Simulation summary

SnCoTi (P63/mmc), neutral vacant cobalt site, 36-atom supercell; r²SCAN; mean radial displacement of the defect's first coordination shell (positive outward) 0.024 angstrom; maximum change in position of a host atom 0.153 angstrom
Cu3Zr5 (P4/mmm), neutral vacant zirconium site (site 3 of 3), 32-atom supercell; r²SCAN; mean radial displacement of the defect's first coordination shell (positive outward) -0.135 angstrom; maximum change in position of a host atom 0.416 angstrom
ordered Ta0.75Nb0.25W2 (P3m1), neutral vacant tungsten site (site 2 of 8), 36-atom supercell; r²SCAN; mean radial displacement of the defect's first coordination shell (positive outward) -0.041 angstrom; maximum change in position of a host atom 0.128 angstrom
Ga4CuNi3Ca2 (P-4m2), neutral vacant nickel site (4-fold site), 30-atom supercell; r²SCAN; mean radial displacement of the defect's first coordination shell (positive outward) -0.079 angstrom; maximum change in position of a host atom 0.205 angstrom